First-principles data

zincblende GaSb (F-43m), Y$_{\mathrm{Ga}}$ defect, neutral charge state, relaxed off-site Y, interstitial-vacancy-like configuration; DFT-PBEsol (remark: from a small supercell, whose images affect the defect strongly); interatomic distance from Y to each of its 3 nearest Ga among the neighbours of Y and of its original site: 2.94 Å; interatomic distance from Y to each of its 3 nearest Sb among the neighbours of Y and of its original site: 2.96 Å; d(Y–Sb) for the 4th–6th nearest Sb atoms among those neighbouring Y or its original site: 3.19 Å; 7th shortest Y···Sb contact distance among Sb atoms adjacent to Y or to its initial position: 4.62 Å